First-principles data

Crystal & System & Theory & Remark & C_Q (e²qQ/h) of ¹⁷O [MHz] \\
\hline
amorphous InGaZnO4 & O atom (bonded to 2 Ga and 1 Zn; 2.53 Å from the defect) at interstitial H (charge -1; as a hydroxyl; nearest metals Zn at 2.2 Å, Ga at 2.4 Å, Ga at 2.6 Å, In at 2.7 Å and Ga at 3.1 Å) & HSE06 on r2SCAN geometries & such values missed their lab check; a learned potential made the glass; the structure isn't a minimum in HSE06; metals trap two of the electrons, and in HSE06 such forms are almost never as stable as charge +1; includes a lasting rearrangement of the glass; the sign means little, as η is near 1 & -5.79 \\